Calculated properties

[DFT (r2SCAN)] GdB12H12 [Cc]: magnetic moment = 0.29 μB per atom
[r2SCAN+rVV10] cesium potassium protactinium bromide (CsKPaBr₆) [P3̄1c]: magnetic moment = 0.11 μB per atom
[DFT (r2SCAN)] ZnCr₄GeN₂ [P6̄m2]: magnetic moment = 0.00 μB per atom
[DFT (r2SCAN)] SrCa₂La intermetallic [R3̄m]: magnetic moment = 0.00 μB per atom
[DFT (r2SCAN)] Eu₂Au₆Al₃ intermetallic [R3̄c]: magnetic moment = 1.27 μB per atom
[DFT (r2SCAN)] V₄Cr₃Fe₂ intermetallic [P3̄m1]: magnetic moment = 0.00 μB per atom
[DFT (r2SCAN)] niobium chromium silicide (Nb₂Cr₃Si₃) [Amm2]: magnetic moment = 0.00 μB per atom
[DFT (r2SCAN)] titanium vanadium carbide (TiV₅C₄) [C2/m]: magnetic moment = 0.04 μB per atom
[DFT (r2SCAN)] Hf₄CrZn₃ intermetallic [P4/mmm]: magnetic moment = 0.17 μB per atom
[DFT (r2SCAN)] TiNbAuGa intermetallic [Pmmm]: magnetic moment = 0.00 μB per atom
[r2SCAN+U+rVV10] Mn₂BrF₃ [P3̄m1]: magnetic moment = 1.67 μB per atom
[r2SCAN+rVV10] NbFr₂At₆ [I4/mmm]: magnetic moment = 0.00 μB per atom